Calculated properties

Formula; Method; Valence band step from the substrate to the film [eV]; Conduction band step from the substrate to the film [eV]
Fm-3m SrF2(111) on P-3m1 BaMg2Sb2(0001); r2SCAN+rVV10 with HSE06 band edges; -5.92; 1.98
KH(100) (Fm-3m)/BaSnO3(100) (Pm-3m) stack; r2SCAN+rVV10 with HSE06 band edges; -0.342; 1.58
Li2O(111) (Fm-3m)/Bi2O2Se(112) (I4/mmm) stack; r2SCAN+rVV10 with HSE06 band edges; -0.866; 4.85
ZnGa2O4(100) (Fd-3m)/AgAlO2(10-10) (P63/mmc) stack; r2SCAN+rVV10 with HSE06 band edges; -2.01; -0.465
SnO2(110) (P42/mnm)/CsHgF3(110) (Pm-3m) stack, coincidence cell 4; r2SCAN+rVV10 with HSE06 band edges; -1.22; -0.697
Pnma SnS(100) on R3m BaTiO3(11-20); r2SCAN+rVV10 with HSE06 band edges; 2.95; 0.515
BeTe(110) (F-43m)/BeS(110) (F-43m) stack; r2SCAN+rVV10 with HSE06 band edges; 1.74; 0.0484
KMgF3(110) (Pm-3m)/Sr2In2O5(100) (Ima2) stack; r2SCAN+rVV10 with HSE06 band edges; -4.68; 2.82